Calculated properties

[rev-vdW-DF2] SnHgS₂ (space group P6̄m2): formation energy = -0.15 eV/atom